Simulation summary

r2SCAN+rVV10 run on KTbSiS4 (P21) finished: electron effective mass m* = 1.30 m₀
r²SCAN run on CsRbCdGe (Amm2, no. 38) finished: electron effective mass m* = 0.39 m₀